## TiBa6O8 in Fm-3m
HSE06 results
theoretical Eg: 3.4 eV

## Fe3MgO4 in Pm-3m, two-up, one-down spin sequence
SCAN+rVV10 results
theoretical Eg: 0.0 eV

## PtNiGe4 in P21212
HSE06 results
theoretical Eg: 0.0 eV

## hexagonal CrSi2
TASK results
theoretical Eg: 0.6 eV
measured: band gap = 0.3 eV (approximate)

## MoNb2O8 in Cmm2
N12-SX results
theoretical Eg: 2.8 eV

## ordered Mg0.5Zn0.5Te in Pmn21, +3% uniaxial deformation along [100], cell otherwise fixed
DD-RSH-CAM results
theoretical Eg: 2.7 eV

## Cd2ZnC10N4O8H14Cl4 in P-1
DSH results
theoretical Eg: 6.3 eV

## V2CrBaAgNaO8 in P3m1
HSE06 results
theoretical Eg: 0.0 eV

## Zr3Ru2Pt in P4/mmm, +3% biaxial strain in the (001) plane
vdW-DF3-opt2 results
theoretical Eg: 0.0 eV

## CdMg2GeO4 in Cm
LDA results
theoretical Eg: 0.3 eV

## Mn2CoFe3 in C2/m
r2SCAN results
theoretical Eg: 0.0 eV

## lithium niobate-type ZnGeO3
HSE06 results
theoretical Eg: 3.7 eV

## Hf3Pt2NiSi3 in P3m1
HSE06 results
theoretical Eg: 1.2 eV

## SnAlFe6C2 in Fm-3m
PBEsol+DMFT results
theoretical Eg: 0.0 eV

## AlIn3ScN5 in Imm2
DD-PBE0 results
theoretical Eg: 1.5 eV

## C8H8O2Te2 in P-1, +0.5% equibiaxial strain in (001)
HSE06+D3 results
theoretical Eg: 1.2 eV